First-principles data

GeIn2Te in I-42d was studied in r²SCAN+rVV10, where its electric field gradient V_zz at In equals -22.4 ×10²¹ V/m², its EFG asymmetry (In) equals 0.47, its absolute value of eQV_zz/h at the indium nucleus equals 417 MHz, its frequency of the uppermost In NQR line equals 68.3 MHz, its electric field gradient V_zz at Ge equals -0.40 ×10²¹ V/m² and its EFG asymmetry (Ge) equals 0.00.
Cu2Sb2Se5 in C2/m was studied in r²SCAN+rVV10, where its electric field gradient V_zz at Cu equals -5.14 ×10²¹ V/m², its EFG asymmetry (Cu) equals 0.88, its absolute value of eQV_zz/h at the copper nucleus equals 27.3 MHz, its frequency of the uppermost Cu NQR line equals 15.3 MHz, its electric field gradient V_zz at Sb equals -16.1 ×10²¹ V/m² and its EFG asymmetry (Sb) equals 0.05.
Within r2SCAN, Ge4La3Mg4 in Immm is found to have an electric field gradient V_zz at Mg of -0.80 ×10²¹ V/m², an EFG asymmetry (Mg) of 0.18, an absolute value of eQV_zz/h at the magnesium nucleus of 3.83 MHz and a frequency of the uppermost Mg NQR line of 1.14 MHz.
Within r2SCAN, ordered LiTa0.125Nb0.875O3 in R3 is found to have an electric field gradient V_zz at Ta of 6.59 ×10²¹ V/m², an EFG asymmetry (Ta) of 0.00, an absolute value of eQV_zz/h at the tantalum nucleus of 505 MHz and a frequency of the uppermost Ta NQR line of 108 MHz.
Within r²SCAN+rVV10, Y2PdTe in Cmcm is found to have an electric field gradient V_zz at Pd of -7.35 ×10²¹ V/m², an EFG asymmetry (Pd) of 0.17, an absolute value of eQV_zz/h at the palladium nucleus of 117 MHz, a frequency of the uppermost Pd NQR line of 35.0 MHz, an electric field gradient V_zz at Te of 4.49 ×10²¹ V/m² and an EFG asymmetry (Te) of 0.82.
Within r2SCAN, CaMgPtGa2 in Imm2 is found to have an electric field gradient V_zz at Ca of 2.70 ×10²¹ V/m², an EFG asymmetry (Ca) of 0.16, an absolute value of eQV_zz/h at the calcium nucleus of 2.66 MHz, a frequency of the uppermost Ca NQR line of 0.569 MHz, an electric field gradient V_zz at Mg of 1.03 ×10²¹ V/m² and an EFG asymmetry (Mg) of 0.65.
Within r2SCAN, Cd3KNaO4 in Cm is found to have an electric field gradient V_zz at K of 2.41 ×10²¹ V/m², an EFG asymmetry (K) of 0.49, an absolute value of eQV_zz/h at the potassium nucleus of 3.51 MHz, a frequency of the uppermost K NQR line of 1.82 MHz, an electric field gradient V_zz at Na of 1.62 ×10²¹ V/m² and an EFG asymmetry (Na) of 0.89.
Within r2SCAN, Sr3Pd7Zn2 in R-3m is found to have an electric field gradient V_zz at Zn of -7.35 ×10²¹ V/m², an EFG asymmetry (Zn) of 0.00, an absolute value of eQV_zz/h at the zinc nucleus of 21.7 MHz and a frequency of the uppermost Zn NQR line of 6.51 MHz.
Cl6NaNiTl in P-31c was studied in r²SCAN+U+rVV10, where its electric field gradient V_zz at Na equals -0.133 ×10²¹ V/m², its EFG asymmetry (Na) equals 0.00, its absolute value of eQV_zz/h at the sodium nucleus equals 0.334 MHz, its frequency of the uppermost Na NQR line equals 0.167 MHz, its electric field gradient V_zz at Tl equals 4.40 ×10²¹ V/m² and its EFG asymmetry (Tl) equals 0.00.
BaLi3N3Tc in R-3 was studied in r2SCAN, where its electric field gradient V_zz at Li equals 0.118 ×10²¹ V/m², its EFG asymmetry (Li) equals 0.71, its absolute value of eQV_zz/h at the lithium nucleus equals 0.114 MHz, its frequency of the uppermost Li NQR line equals 0.062 MHz, its electric field gradient V_zz at Ba equals -15.3 ×10²¹ V/m² and its EFG asymmetry (Ba) equals 0.00.
Within r2SCAN, Ni3RuSc4 in P4/mmm is found to have an electric field gradient V_zz at Ru of 4.93 ×10²¹ V/m², an EFG asymmetry (Ru) of 0.00, an absolute value of eQV_zz/h at the ruthenium nucleus of 54.8 MHz and a frequency of the uppermost Ru NQR line of 16.4 MHz.
Within r2SCAN, Co5LaSi3 in Cmcm is found to have an electric field gradient V_zz at La of 2.20 ×10²¹ V/m², an EFG asymmetry (La) of 0.87, an absolute value of eQV_zz/h at the lanthanum nucleus of 11.0 MHz and a frequency of the uppermost La NQR line of 2.16 MHz.
Within r2SCAN, AuSnV6 in Pm-3 is found to have an electric field gradient V_zz at V of 1.57 ×10²¹ V/m², an EFG asymmetry (V) of 0.63, an absolute value of eQV_zz/h at the vanadium nucleus of 1.97 MHz, a frequency of the uppermost V NQR line of 0.404 MHz, an electric field gradient V_zz at Sn of 2.09 ×10²¹ V/m² and an EFG asymmetry (Sn) of 0.00.
Within r2SCAN, La5Mg in P-62m is found to have an electric field gradient V_zz at Mg of 0.07 ×10²¹ V/m², an EFG asymmetry (Mg) of 0.00, an absolute value of eQV_zz/h at the magnesium nucleus of 0.336 MHz and a frequency of the uppermost Mg NQR line of 0.101 MHz.
C3H3InO6 in P63 was studied in r²SCAN+rVV10, where its electric field gradient V_zz at In equals 3.52 ×10²¹ V/m², its EFG asymmetry (In) equals 0.34, its absolute value of eQV_zz/h at the indium nucleus equals 65.8 MHz and its frequency of the uppermost In NQR line equals 10.9 MHz.
LiPuF6 in R-3 was studied in r²SCAN+U, where its electric field gradient V_zz at Li equals -0.012 ×10²¹ V/m², its EFG asymmetry (Li) equals 0.00, its absolute value of eQV_zz/h at the lithium nucleus equals 0.011 MHz, its frequency of the uppermost Li NQR line equals 0.006 MHz, its electric field gradient V_zz at F equals 8.43 ×10²¹ V/m² and its EFG asymmetry (F) equals 0.10.
Ca3Si2Zn2 in C2/m was studied in r2SCAN, where its electric field gradient V_zz at Zn equals 11.1 ×10²¹ V/m², its EFG asymmetry (Zn) equals 0.21, its absolute value of eQV_zz/h at the zinc nucleus equals 32.9 MHz, its frequency of the uppermost Zn NQR line equals 9.77 MHz, its electric field gradient V_zz at Si equals 4.19 ×10²¹ V/m² and its EFG asymmetry (Si) equals 0.21.
Within r2SCAN, Sb3Sc2Zr3 in P63/mcm is found to have an electric field gradient V_zz at Sc of 0.16 ×10²¹ V/m², an EFG asymmetry (Sc) of 0.00, an absolute value of eQV_zz/h at the scandium nucleus of 0.846 MHz, a frequency of the uppermost Sc NQR line of 0.181 MHz, an electric field gradient V_zz at Zr of -4.03 ×10²¹ V/m² and an EFG asymmetry (Zr) of 0.02.
Ga8La2Rh in P4/mmm was studied in r2SCAN, where its electric field gradient V_zz at Rh equals -2.64 ×10²¹ V/m² and its EFG asymmetry (Rh) equals 0.00.
CuPd2Sc in P4/mmm was studied in r2SCAN, where its electric field gradient V_zz at Sc equals -0.03 ×10²¹ V/m², its electric field gradient V_zz at Pd equals -9.67 ×10²¹ V/m², its EFG asymmetry (Pd) equals 0.20, its absolute value of eQV_zz/h at the palladium nucleus equals 154 MHz, its frequency of the uppermost Pd NQR line equals 45.9 MHz and its electric field gradient V_zz at Cu equals -2.71 ×10²¹ V/m².
C12H14BrNO2 in P21 was studied in r²SCAN+rVV10, where its electric field gradient V_zz at N equals -14.8 ×10²¹ V/m², its EFG asymmetry (N) equals 0.60, its absolute value of eQV_zz/h at the nitrogen nucleus equals 7.34 MHz, its frequency of the uppermost N NQR line equals 6.60 MHz, its electric field gradient V_zz at Br equals 74.0 ×10²¹ V/m² and its EFG asymmetry (Br) equals 0.07.
Within r2SCAN, As4Ca2NbNi3 in P-4m2 is found to have an electric field gradient V_zz at Ca of 0.19 ×10²¹ V/m², an EFG asymmetry (Ca) of 0.02, an absolute value of eQV_zz/h at the calcium nucleus of 0.190 MHz, a frequency of the uppermost Ca NQR line of 0.041 MHz, an electric field gradient V_zz at Nb of -1.35 ×10²¹ V/m² and an EFG asymmetry (Nb) of 0.00.
C15H13NO4 in P-1 was studied in r²SCAN+rVV10, where its electric field gradient V_zz at N equals -5.54 ×10²¹ V/m², its EFG asymmetry (N) equals 0.35, its absolute value of eQV_zz/h at the nitrogen nucleus equals 2.74 MHz and its frequency of the uppermost N NQR line equals 2.29 MHz.
KSe4SnY in P21 was studied in r²SCAN+rVV10, where its electric field gradient V_zz at K equals 0.60 ×10²¹ V/m², its EFG asymmetry (K) equals 0.64, its absolute value of eQV_zz/h at the potassium nucleus equals 0.876 MHz, its frequency of the uppermost K NQR line equals 0.467 MHz, its electric field gradient V_zz at Y equals -3.57 ×10²¹ V/m² and its EFG asymmetry (Y) equals 0.65.
Within r2SCAN, Br2F4NaSb in P42/m is found to have an electric field gradient V_zz at F of 15.2 ×10²¹ V/m² and an EFG asymmetry (F) of 0.02.
Within r2SCAN, WCoRh2 in Amm2 is found to have an electric field gradient V_zz at Co of 2.36 ×10²¹ V/m², an EFG asymmetry (Co) of 0.90, an absolute value of eQV_zz/h at the cobalt nucleus of 24.0 MHz and a frequency of the uppermost Co NQR line of 4.69 MHz.
In12MgSr2 in P4/nbm was studied in r2SCAN, where its electric field gradient V_zz at Sr equals -1.13 ×10²¹ V/m², its EFG asymmetry (Sr) equals 1, its absolute value of eQV_zz/h at the strontium nucleus equals 8.34 MHz, its frequency of the uppermost Sr NQR line equals 1.27 MHz, its electric field gradient V_zz at Mg equals -0.32 ×10²¹ V/m² and its EFG asymmetry (Mg) equals 0.00.
C12H14N2O3S in P-1 was studied in r²SCAN+rVV10, where its electric field gradient V_zz at S equals 20.8 ×10²¹ V/m², its EFG asymmetry (S) equals 0.75, its absolute value of eQV_zz/h at the sulfur nucleus equals 34.9 MHz and its frequency of the uppermost S NQR line equals 19.0 MHz.
CdCu2S3SeSi in Cm was studied in r2SCAN, where its electric field gradient V_zz at Cu equals 1.47 ×10²¹ V/m², its EFG asymmetry (Cu) equals 0.30, its absolute value of eQV_zz/h at the copper nucleus equals 7.83 MHz, its frequency of the uppermost Cu NQR line equals 3.97 MHz, its electric field gradient V_zz at Cd equals 7.58 ×10²¹ V/m² and its EFG asymmetry (Cd) equals 0.11.
Within r²SCAN+rVV10, Bi2S9Y4 in P-3c1 is found to have an electric field gradient V_zz at Bi of -1.19 ×10²¹ V/m², an EFG asymmetry (Bi) of 0.00, an absolute value of eQV_zz/h at the bismuth nucleus of 12.1 MHz and a frequency of the uppermost Bi NQR line of 2.02 MHz.
Ba2Bi2CuMgF14 in C2/c was studied in r²SCAN+U, where its electric field gradient V_zz at Ba equals 7.31 ×10²¹ V/m², its EFG asymmetry (Ba) equals 0.39, its absolute value of eQV_zz/h at the barium nucleus equals 41.7 MHz, its frequency of the uppermost Ba NQR line equals 21.4 MHz, its electric field gradient V_zz at Bi equals -16.1 ×10²¹ V/m² and its EFG asymmetry (Bi) equals 0.72.
Ti6NbBi in Amm2 was studied in r2SCAN, where its electric field gradient V_zz at Nb equals -5.75 ×10²¹ V/m², its EFG asymmetry (Nb) equals 0.68, its absolute value of eQV_zz/h at the niobium nucleus equals 44.5 MHz, its frequency of the uppermost Nb NQR line equals 7.13 MHz, its electric field gradient V_zz at Bi equals -10.4 ×10²¹ V/m² and its EFG asymmetry (Bi) equals 0.40.